{"compound": "LaCuIrGe2", "space_group": "I-4m2, No. 119", "method": "r2SCAN+rVV10", "mean density of states in a window of roughly ±0.4 eV centred on EF [states/eV per atom]": 0.597}
{"compound": "NiIn2", "space_group": "Fddd, No. 70", "method": "BEEF-vdW", "remark": "doubtful: it includes the strain energy of another functional's geometry", "E_f [eV/atom]": -0.09}
{"compound": "In2Al2Se3Te", "space_group": "Pm, No. 6", "method": "AK13", "direction-averaged optical dielectric constant": 5.873, "isotropically averaged refractive index n(λ → ∞)": 2.424}
{"compound": "Co3NiAs3S5", "space_group": "R3, No. 146", "system": "Zn(Co), on 1 of 6 sublattice sites", "method": "HSE06 hybrid DFT", "mean density of states in a window of roughly ±0.4 eV centred on EF [states/eV per atom]": 0.286}
{"compound": "SnGe3S2Se2", "space_group": "Cm, No. 8", "system": "neutral Li(i), supercell size: 32 atoms", "method": "HSE06 hybrid DFT", "calculated largest Eg near the Fermi energy [eV]": 1.260, "calculated HOMO-LUMO energy gap ΔEHL [eV]": 0.000}
{"compound": "NaSr3RuO6", "space_group": "R-3c, No. 167", "system": "neutral Cu(i), 44-atom supercell, referenced to the pure elements", "method": "r2SCAN meta-GGA", "remark": "not the ground state", "defect formation energy [eV]": 2.60}
{"compound": "MgScPd4Ga2", "space_group": "R-3m, No. 166", "system": "neutral V(Sc), supercell size: 32 atoms", "method": "DFT (PBEsol)", "mean density of states in a window of roughly ±0.4 eV centred on EF [states/eV per atom]": 0.473}
{"compound": "(100) SrAu2Zn2 surface", "space_group": "P4/nmm, No. 129", "system": "9.0 Å slab", "method": "GAM", "WF [eV]": 3.44}
{"compound": "(11-20) BaAu2Sn surface", "space_group": "R-3m, No. 166", "system": "11.9 Å slab", "method": "r2SCAN meta-GGA", "WF [eV]": 3.76}
{"compound": "PdNiSn4", "space_group": "P21/c, No. 14", "method": "DFT (PBEsol)", "lowest zone-center optical phonon frequency (negative if imaginary) [cm⁻¹]": 29.77}
{"compound": "Ge6SnTe8", "space_group": "R-3, No. 148", "system": "2D form, 1L", "method": "rev-vdW-DF2", "E_f [eV/atom]": 0.09}
{"compound": "CsMg4Bi3", "space_group": "P4/mmm, No. 123", "system": "Zn(Mg), on 1 of 16 sublattice sites", "method": "r2SCAN meta-GGA", "ΔE_sub [eV]": 0.86}
{"compound": "InGa2AlAs4", "space_group": "Pmm2, No. 25", "system": "neutral V(As) (next to 2 Al and 2 In), supercell size: 32 atoms", "method": "DFT (PBEsol)", "remark": "doubtful: the moment doesn't fit the electron count, so bands are partly filled on this k-mesh", "calculated HOMO-LUMO energy gap ΔEHL [eV]": 0.000}
{"compound": "Ti8Al2C3N3", "space_group": "P-3m1, No. 164", "method": "DFT-LDA", "mean density of states in a window of roughly ±0.4 eV centred on EF [states/eV per atom]": 0.330}
{"compound": "Zr4FeGa", "space_group": "P4/mcc, No. 124", "system": "neutral C(i), supercell size: 24 atoms", "method": "r2SCAN+rVV10", "mean density of states in a window of roughly ±0.4 eV centred on EF [states/eV per atom]": 1.027}
{"compound": "HfZrNb2Si2", "space_group": "I4mm, No. 107", "method": "PET-OMAD-S (machine-learned potential)", "remark": "without LO-TO splitting", "ω_max(Γ) [cm⁻¹]": 342}
{"compound": "Pd5CuSe8", "space_group": "I-4m2, No. 119", "system": "neutral V(Se) (next to 4 Pd), supercell size: 28 atoms", "method": "r2SCAN meta-GGA", "mean density of states in a window of roughly ±0.4 eV centred on EF [states/eV per atom]": 0.486}
{"compound": "Sr2BiNbO6", "space_group": "R3, No. 146", "system": "neutral V(O) (4-fold site), supercell size: 30 atoms", "method": "HSE06 hybrid DFT", "calculated largest Eg near the Fermi energy [eV]": 1.747, "calculated HOMO-LUMO energy gap ΔEHL [eV]": 1.658}
{"compound": "HfNiGa", "space_group": "P-62m, No. 189", "method": "DFT (PBEsol)", "mean density of states in a window of roughly ±0.4 eV centred on EF [states/eV per atom]": 0.410}
{"compound": "LaCoIrGe2", "space_group": "I-4m2", "system": "(100) surface, 8.2 Å film", "method": "DFT-LDA", "remark": "doubtful: it includes the strain energy of another functional's geometry", "specific surface energy [J m-2]": 1.62}
{"compound": "Ti2PdSi2", "space_group": "C2/m, No. 12", "system": "neutral Pd(Ti) (site 1 of 2), 30-atom supercell, referenced to the pure elements", "method": "PET-OMAD-S (machine-learned potential)", "defect formation energy [eV]": 0.98}
{"compound": "Hf2Zr2S5O", "space_group": "Cm, No. 8", "method": "DFT (PBEsol)", "average volume per atom [Å3/atom]": 18.0}
{"compound": "Ag5Bi2O6", "space_group": "P-31m", "system": "Mn substituting for Ag (3-fold site), 1 in 15", "method": "PBEsol+DMFT", "largest paramagnetic-state d-shell local moment at long times [μ_B]": 3.064, "largest unscreened (instantaneous) d-shell local moment [μ_B]": 3.302}
{"compound": "ScAg2Sb", "space_group": "P4/mmm, No. 123", "system": "Hf(Sc), on 1 of 8 sublattice sites", "method": "DFT (PBEsol)", "ΔE_sub [eV]": 0.87}